Simulation summary

| compound | symmetry | functional | remark | result |
|---|---|---|---|---|
| Ni22Ge7S4 | Amm2, orthorhombic | r2SCAN+rVV10 | the magnetic order is undecided | largest local moment 0.26 μB; magnetization 0.01 T; absolute DOS spin polarization at EF 12 %; energy advantage of parallel spin alignment over the best alternative arrangement 0.0 meV per magnetic atom |
| Zr2CN | R-3m, rhombohedral | r2SCAN meta-GGA | - | magnetic moment 0.00 μB/atom |